Compound  Space group  Case  Method  Effective volume of one added vanadium atom [Å³]  Change in total magnetic moment of the cell on adding one V atom [μ_B]
pyrite-type PtN2  -  interstitial vanadium atom  r²SCAN  25.7  1.6
Al1 In1 O2  #166  interstitial vanadium atom  r²SCAN  31.9  1.1